Crystal & Symmetry & Method & Remark & Result \\
\hline
(1 1 2)-oriented Fe$_{6}$AlGe surface & P4/mmm, no. 123 & PET-MAD, on structures that it relaxed and DFT didn't & on (112), O next to Al, H to Al and Fe & barrier to splitting gaseous H2O by a learned potential, which relaxed the structures 0.10 eV; barrier to splitting adsorbed H2O by a learned potential, which relaxed the structures 0.50 eV; transition-state energy for splitting H2O by a learned potential, which relaxed the structures 0.10 eV \\
(1 3 0)-oriented YHf$_{4}$N$_{6}$ surface & Cmcm, no. 63 & PET-MAD, on structures that it relaxed and DFT didn't & on (130), with the saddle 1.08 eV below the gas & barrier to splitting gaseous H2O by a learned potential, which relaxed the structures 0.00 eV \\
(2 0 1)-oriented Er$_{2}$MgCu$_{2}$ surface & P4/mbm, no. 127 & PET-MAD, on structures that it relaxed and DFT didn't & on (201), with the saddle 0.71 eV below the gas & barrier to splitting gaseous H2O by a learned potential, which relaxed the structures 0.00 eV \\